First-principles data

With RPBE//rev-vdW-DF2, we obtain for OH(ads) → H(ads) + O(ads) on Ru(101̄5) with 8.9 O atoms per nm² preadsorbed (1.35 nm² surface supercell) (remark: not checked against measurements; the layer rearranges into a higher form than its reference, and a lower one may exist; the search may have missed a lower arrangement of the layer) a reaction energy E_rxn, non-interacting separate adsorbates of 0.81 eV. Calculations on the etch step (*N)2SiF2 + H2O(g) → (*N)SiF2(OH) + *NH (H2O breaking the Si-N back bond; once the site has reacted with 1 HF) on β-Si3N4(10-10) with 4.5 NH2 and 4.5 NH per nm² (1.32 nm² cell) with HSE06-D3(BJ)//r2SCAN+rVV10 (remark: not checked against measurements; other bonds change too) yield a relative energy of the product at the best site found (separated reactants as zero) of -0.79 eV. Calculations on conversion of the ring species cyclo[CCCH₂CH₂CCHCH₂CH₂]* to cyclo[CCCH₂CH₂CCCH₂CH₂]* with release of H* onto Ir(100) with optB88-vdW//rev-vdW-DF2 (remark: not checked against measurements) yield a reaction energy E_rxn, non-interacting separate adsorbates of -0.50 eV. Calculations on the reaction SiHCl3(g) → SiHCl2* + Cl* (dissociative adsorption; SiHCl2 goes to the Ge atom and Cl to the Ga atom) at the two atoms of one dimer (bare Ge and bare Ga) on Ge(001)-(2×1) with all other surface sites capped by H (surface cell area 2.56 nm²) with HSE06-D3(BJ)//r2SCAN+rVV10 (remark: not checked against measurements; its electronic state is in doubt) yield a product energy referenced to the separated reactants of -1.43 eV. With optB88-vdW//rev-vdW-DF2, we obtain for Al(N(CH₃)₂)(CH₃)₂_ads → Al(CH₃)₂_ads + N(CH₃)₂_ads on Al-terminated D023-ZrAl₃(110) (remark: this method puts whole depositions too far uphill) a reaction energy E_rxn, non-interacting separate adsorbates of -0.01 eV. With r2SCAN+rVV10//rev-vdW-DF2, we obtain for the reaction RuF3* → RuF2* + F* on Al/Ru-terminated RuAl(110) (remark: this method puts whole depositions too far uphill; the slab's lower magnetic state isn't used) a reaction energy E_rxn, non-interacting separate adsorbates of -0.15 eV. With optB88-vdW//rev-vdW-DF2, we obtain for *MoOI → *MoO + *I on Mo₅Si₃(110) (Si-terminated) (remark: this method puts whole depositions too far uphill) a reaction energy E_rxn, non-interacting separate adsorbates of 0.30 eV. With RPBE//rev-vdW-DF2, we obtain for the reaction Al(CH3)3* → Al(CH3)2* + CH3* on Al-terminated NiAl(100) (remark: this method puts whole depositions too far uphill) a reaction energy E_rxn, non-interacting separate adsorbates of -0.96 eV. Calculations on the surface reaction N₂H₄(ads) → 2 NH₂(ads) on Mo(110) with N(CH₃)₂ preadsorbed at a coverage of 2.7 nm⁻² (1.12 nm² surface supercell) with RPBE//rev-vdW-DF2 (remark: not checked against measurements) yield a reaction energy E_rxn, non-interacting separate adsorbates of -2.94 eV. With optB88-vdW//rev-vdW-DF2, we obtain for CH₃CH₂CCHCCHCH(ads) → CH₃CHCCHCCHCH(ads) + H(ads) on CoSi₂(110) with mixed Co/Si termination (remark: not checked against measurements) a reaction energy E_rxn, non-interacting separate adsorbates of 0.12 eV. Calculations on the reaction H₂* → 2 H* on Si-terminated NiSi₂(111) precovered with 13.0 Ni per nm² (1.15 nm² surface supercell) with rev-vdW-DF2 (remark: not checked against measurements) yield a reaction energy E_rxn, non-interacting separate adsorbates of 0.25 eV. Calculations on the reaction Si3H8* → SiH3SiH2* + SiH3* on Co/Si-terminated CoSi(100) precovered with 3.4 CO per nm² (1.17 nm² cell) with r2SCAN+rVV10//rev-vdW-DF2 (remark: not checked against measurements; it may split as it lands; the slab's lower magnetic state isn't used) yield a reaction energy E_rxn, non-interacting separate adsorbates of -1.81 eV. Calculations on dissociation of adsorbed cyclo[C(CH₂CH₃)(SiCl₃)CHCHCHCH] into adsorbed cyclo[C(CH₂CH₃)(SiCl₂)CHCHCHCH] and adsorbed Cl on the Ni/Si-terminated NiSi(010) slab (axis convention b < a < c) with rev-vdW-DF2 (remark: not checked against measurements) yield a reaction energy E_rxn, non-interacting separate adsorbates of -1.23 eV. Calculations on the reaction SiH2(NEt2)2 → SiH2(NEt2)* + NEt2* (dissociative adsorption) on bare (0001) face of low quartz (SiO₂) terminated by siloxane groups (1.44 nm² surface cell) with HSE06-D3(BJ)//r2SCAN+rVV10 (remark: not checked against measurements; another bond may react more easily; may be largely strain) yield a final-state energy referenced to the separated reactants of 3.02 eV. With RPBE//rev-vdW-DF2, we obtain for the bond scission of adsorbed HCOO that gives CO₂* and H* on platinum (111) (remark: not checked against measurements) a reaction energy E_rxn, non-interacting separate adsorbates of -0.78 eV. With PBE0-D3(BJ) on r2SCAN+rVV10 geometries, we obtain for the reaction Si-CH3 + H2S → Si-SH + CH4 of one molecule with one Si-CH3 bond in porous low-k organosilicate glass (SiCOH) with two methyl groups per three Si atoms (simulated as Si₂₇C₁₈O₄₅H₅₄) (one bond chosen for a low TS, 1.84 Å long, coordination 3 O + 1 C at the attacked Si and 3 H + 1 Si at the leaving C, angles to the bond at that C 111°, 111°, 111°) (remark: the same calculation in r2SCAN+rVV10 missed its lab check on reaction energies; the glass is a bond-switching model) a ΔE_rxn (vs. free molecule + empty glass, by-product removed to the gas phase, negative = favourable) of -0.69 eV.